Q: What does r2SCAN give for a (11-20) slab of KCrS2 (potassium chromium disulfide) in R-3m (5.4 Å film) (remark: doubtful: the run may have ended in a false, metastable or unconverged electronic or spin state)?
A: The ionization energy is 3.55 eV.

Q: What does PBEsol give for cadmium substituting for copper (CdCu) (4-fold site) in AlScCu2O4 in P2/m (25% Cd)?
A: The a is 5.270 Å, the cell length b is 3.012 Å, the unit-cell parameter c is 6.171 Å, the mean dopant–neighbour distance over the 2 closest atoms is 2.114 Å and the change in average atomic volume is 3.563 %.

Q: What does LDA give for NiPtFe2(1 1 0) surface in Pmmm (6.3 Å film)?
A: The vacuum work function is 5.40 eV.

Q: What does PET-OMat-S (machine-learned potential) give for indium substituting for aluminum (InAl) in ScAlO3 (scandium aluminate) in R32 (1 in 8)?
A: The substitution energy E_sub is 3.76 eV.

Q: What does PBEsol give for NiRuZrSi2 in I-4m2?
A: The density of states within about 0.4 eV of the Fermi energy is 0.508 states/eV per atom.

Q: What does RPBE+D3 give for a two-dimensional (2D) nanosheet of BiSbSe2Te?
A: The calculated largest energy gap near the Fermi level is 0.946 eV and the calculated E_LUMO − E_HOMO is 0.946 eV.

Task: estimate the r2SCAN result for scandium substituting for niobium (ScNb) in ordered Nb0.25Ta0.75O2 in P4/mmm (1 in 4) (remark: doubtful).
Answer: density of states within about 0.4 eV of the Fermi energy 0.768 states/eV per atom

Q: What does r2SCAN give for zinc-blende Si0.5Ge0.5(1 1 0) surface (4.0 Å film, hydrogen-capped)?
A: The CBM depth below vacuum is 2.70 eV.

Q: What does HSE06 give for ordered Sn0.5Si0.5O2(0 1 0) surface in Cmmm (9.7 Å film)?
A: The calculated minimum vertical band gap is 3.015 eV.

Task: estimate the SevenNet-0 (machine-learned potential) result for SnSi2CGe2 in P3m1.
Answer: compression modulus 67 GPa

Task: estimate the PBEsol result for half-Heusler SnPtZr.
Answer: calculated largest energy gap near the Fermi level 0.983 eV and calculated E_LUMO − E_HOMO 0.983 eV

Q: What does LDA give for β-silicon nitride(0001) surface in P63/m (4.4 Å film)?
A: The CBM depth below vacuum is 4.88 eV.
When Si3N4 (amorphous) is measured, the electron affinity is 2 eV.